Simulation summary

According to PBEsol, of the electrons alone, at long wavelengths, GeO5Sb2 (#15) has a refractive index of 1.991 and a birefringence of 0.234.
According to r2SCAN, of the electrons alone, at long wavelengths, Ga8S9 (#164) has a refractive index of 2.371 and a birefringence of 0.388.
At the r2SCAN, of the electrons alone, at long wavelengths level, BeHfSe3 (#36) shows a refractive index of 2.827 and a birefringence of 0.685.
At the r2SCAN, of the electrons alone level, RbLiHfTe3 (Cmcm) shows a refractive index of 2.922 and a birefringence of 1.081.
At the r2SCAN, of the electrons alone, at long wavelengths level, CH2N2 (#43) shows a refractive index of 1.982 and a birefringence of 0.065.
At the r2SCAN, of the electrons alone, at long wavelengths level, Na5Nb7O24Sr4 (#146) shows a refractive index of 2.113 and a birefringence of 0.100.
According to r2SCAN, of the electrons alone, at long wavelengths, O4Pt3Tl (#225) has a refractive index of 3.213 and a birefringence of 0.000.
According to r2SCAN, of the electrons alone, at long wavelengths, ClFSr (#189) has a refractive index of 1.671 and a birefringence of 0.000. When ClFSr (tetragonal, P4/nmm) is measured, the refractive index is 1.651 (at 589 nm, in the basal plane).